First-principles data

DFT-PBEsol gives a Nb_{Zr} center in Zr₂GaSb₃ in P-4m2 (sublattice concentration 1/8) an energy of substitution of 1.0 eV.

DFT-PBEsol gives UFeC₂ in P4/nmm a D(E) averaged from about 0.4 eV below to about 0.4 eV above E_F of 1.176 states/eV per atom.

MACE-MPA-0+D3(BJ) (machine-learned potential) predicts that a two-dimensional crystal of CdCl2-type NiO₂ (1L) has a cleavage energy of 0.1 J/m^2.

PET-OMat-S (machine-learned potential) predicts that Zr4NiCu in P4/mcc has a formation energy of -0.2 eV atom⁻¹.